{"formula": "amorphous silicon oxycarbide with 9% C and no H (modelled as Si42C10O64)", "case": "reaction Si-C + HCl → Si-Cl + H-C of one molecule with one Si-C bond, at one 1.88 Å bond picked for a low transition state, with the attacked Si bonded to 2 O and 2 C, and the leaving C to 4 Si at angles of 87°, 109° and 139° to the bond, in the product", "xc": "r²SCAN+rVV10", "remark": "the glass is a bond-switching model", "QTAIM charge of the attacked Si center [e]": 2.98, "q_Bader(leaving C) [e]": -2.16, "q_Bader(Cl of the molecule) [e]": -0.72, "net atomic charge of the transferred H from Bader analysis [e]": 0.03}
{"formula": "a-Si:H with C_H = 10 at.% (simulation cell: H12Si108)", "case": "reaction Si-H + H2S → Si-SH + H2 of one molecule with one Si-H bond, at one 1.5 Å bond picked as typical, with the attacked Si bonded to 1 H and 3 Si, and the leaving H to 1 Si, in the product", "xc": "r²SCAN+rVV10", "remark": "a learned potential made the glass", "QTAIM charge of the attacked Si center [e]": 0.41, "q_Bader(S of the molecule) [e]": -0.60}